{"compound": "Ni3FePd5Co3", "space_group": "P31m", "method": "DFT (PBE)", "magnetic moment per atom [μ_B/atom]": 1.01}